Computed values

Na2AgPbCl6 (R3), neutral Cl vacancy (site 1 of 2), 30-atom cell; r²SCAN; density of states within about 0.4 eV of the Fermi level 0.237 states/eV per atom
Sr2Pt4CuAl3 (P-4m2); GGA-PBEsol; density of states within about 0.4 eV of the Fermi level 0.451 states/eV per atom
CaPtAl4 (P21/m), Pb substituting for Al (4-fold site), 1 in 16; SCAN+rVV10; density of states within about 0.4 eV of the Fermi level 0.295 states/eV per atom
Nb4Mo3Rh (Pmmm, No. 47), Mn_Mo defect (14-fold site), on 1 of 12 sublattice sites; r2SCAN+SOC; density of states within about 0.4 eV of the Fermi level 0.624 states/eV per atom
Sr2Pt6BSb (R-3m, No. 166); BEEF-vdW; density of states within about 0.4 eV of the Fermi level 0.360 states/eV per atom
YAg2Al2 (Cmme, No. 67), Cd_Al defect (5-fold site), on 1 of 12 sublattice sites; r²SCAN; density of states within about 0.4 eV of the Fermi level 0.473 states/eV per atom
Ta4MoCr (P4/mmm, No. 123), neutral V_Mo defect, 24 atoms/cell; HSE12s; density of states within about 0.4 eV of the Fermi level 0.720 states/eV per atom
C15 TiCo2 (Fd-3m), Sb substituting for Co, 1 in 16; r²SCAN; density of states within about 0.4 eV of the Fermi level 1.281 states/eV per atom
PdAl2 (Fm-3m), Sb substituting for Pd, 1 in 16; GGA-PBEsol (remark: doubtful); density of states within about 0.4 eV of the Fermi level 0.345 states/eV per atom
Ca3LaAl8 (R3m), neutral Ca vacancy (next to 12 Al, 1 Ca and 3 La), 48-atom cell; HSE12s; density of states within about 0.4 eV of the Fermi level 0.443 states/eV per atom
ordered CaMg0.5Zn1.5 (P6_3/mmc, No. 194), neutral V_Ca defect, 36 atoms/cell; GGA-PBEsol; density of states within about 0.4 eV of the Fermi level 0.552 states/eV per atom
Sc6ZrS8 (Fm-3m); HSE; density of states within about 0.4 eV of the Fermi level 0.426 states/eV per atom
rock-salt ScS (Fm-3m), Nb substituting for Sc, 1 in 16; r2SCAN+rVV10; density of states within about 0.4 eV of the Fermi level 0.553 states/eV per atom
NbIr (P4/mmm, No. 123), Na_Nb defect, on 1 of 16 sublattice sites; r²SCAN; density of states within about 0.4 eV of the Fermi level 0.815 states/eV per atom
ordered Hf1.5Zr0.5CN (P4mm, No. 99), neutral V_Hf defect (site 3 of 3), 32 atoms/cell; r²SCAN; density of states within about 0.4 eV of the Fermi level 0.161 states/eV per atom
Sc3Zn2In (P4/mmm); vdW-DF-C09; density of states within about 0.4 eV of the Fermi level 0.748 states/eV per atom
Ta8Cd2C4AsP (Imm2, No. 44); r²SCAN; density of states within about 0.4 eV of the Fermi level 0.304 states/eV per atom; energy of mixing from Ta4CdC2As and Ta4CdC2P in the P-6m2 structure 3.611 meV/atom
NbNiCuAl (I-4m2, No. 119); r2SCAN+rVV10; density of states within about 0.4 eV of the Fermi level 0.513 states/eV per atom
Fe2Pt3Ni3 (Pmmm, No. 47), neutral Ni_Fe defect, 32 atoms/cell; GGA-PBEsol; density of states within about 0.4 eV of the Fermi level 1.012 states/eV per atom; spin polarisation near the Fermi level -40.93 %; net spin moment of the cell 34.49 μB; largest spin moment on one atom 3.096 μB
Sc3Sb2Te (P6_3/mmc, No. 194), P_Te defect, on 1 of 6 sublattice sites; r²SCAN; density of states within about 0.4 eV of the Fermi level 0.394 states/eV per atom
Zr3AlN2 (P6_3/mmc, No. 194), C_N defect, on 1 of 12 sublattice sites; OFR2; density of states within about 0.4 eV of the Fermi level 0.444 states/eV per atom
LaZnC (C2/m, No. 12); SCAN+rVV10; density of states within about 0.4 eV of the Fermi level 0.650 states/eV per atom
FeSn2 (Fmmm, No. 69), Pb_Fe defect, on 1 of 12 sublattice sites; HSE; density of states within about 0.4 eV of the Fermi level 0.393 states/eV per atom; spin polarisation near the Fermi level 1.10 %; net spin moment of the cell 2.313 μB; largest spin moment on one atom 3.138 μB
Ca2Pt3PdAl4 (P-4m2, No. 115); r²SCAN; density of states within about 0.4 eV of the Fermi level 0.450 states/eV per atom
ordered W0.5Mo0.5STe (P2_1/m, No. 11); rev-vdW-DF2; density of states within about 0.4 eV of the Fermi level 0.327 states/eV per atom
spinel MgTi2O4, Ni_Ti defect, x_Ni = 12.5%; r²SCAN; density of states within about 0.4 eV of the Fermi level 0.237 states/eV per atom; spin polarisation near the Fermi level -4.59 %; net spin moment of the cell 4.023 μB; largest spin moment on one atom 1.656 μB
Sr3MgAg8 (Cm); r²SCAN; density of states within about 0.4 eV of the Fermi level 0.477 states/eV per atom
La2Au3GaAl4 (P-4m2, No. 115), neutral V_La defect, 30 atoms/cell; GGA-PBEsol; density of states within about 0.4 eV of the Fermi level 0.470 states/eV per atom
ordered Sr0.5Ca0.5Bi3 (P4/mmm, No. 123), Y_Sr defect, on 1 of 4 sublattice sites; HSE12s (remark: doubtful); density of states within about 0.4 eV of the Fermi level 0.491 states/eV per atom
HfWTi3C5 (R3m, No. 160), neutral Ti_Hf defect, 40 atoms/cell; TM; density of states within about 0.4 eV of the Fermi level 0.249 states/eV per atom
MoCo3Al2 (P4/mmm); HSE; density of states within about 0.4 eV of the Fermi level 0.211 states/eV per atom
W3ReSe8 (Imm2, No. 44), P_Se defect (site 4 of 4), on 1 of 16 sublattice sites; rVV10; density of states within about 0.4 eV of the Fermi level 0.234 states/eV per atom